DFT results

Calculations on wurtzite zinc(II) oxide (+3.6% isotropic strain within the (0001) plane) with HSE06@PBE yield a calculated Eg (direct) of 2.568 eV. Experimentally, unstrained ZnO (wurtzite, P63mc) has a band gap of 3.2 eV.
Calculations on NaCl-type magnesium selenide (uniaxial [110] strain of -1.5%) with DFT-PBEsol yield a calculated Eg (direct) of 2.472 eV. As measured, unstrained MgSe (zinc blende, F-43m) has a band gap of 4.05 eV (300 K).